a rearranged form of amorphous Si3N4 with F and NH, after replacing 1.7 N per nm² by 3 F each (simulation cell with a 1.16 nm² cross-section parallel to the surface) was studied in r2SCAN+rVV10 (remark: a rebuilt layer, which a real surface needn't reach; from a provisional projection; one patch of a glass that a learned potential made), where its average ICOHP per intact Si–N backbond prior to modification, for raised surface Si coordinated to 2 added F equals -8.49 eV and its ICOHP_avg of retained Si–N back bonds following the modification step (lifted surface Si coordinated by 2 introduced F) equals -7.75 eV.
AlN(10-10), with one OH on each top Al and one H on each top N, after adsorbing 6.5 HF per nm² (0.93 nm² cell) was studied in r2SCAN+rVV10 (remark: a rebuilt layer, which a real surface needn't reach; from a provisional projection; the starting surface has a lower form), where its ICOHP_avg,before of retained Al–N back bonds for surface Al that ends up bonded to 2 added F equals -5.44 eV and its mean ICOHP of the intact Al–N back bonds after modification, for surface Al bonded to 2 added F equals -4.96 eV.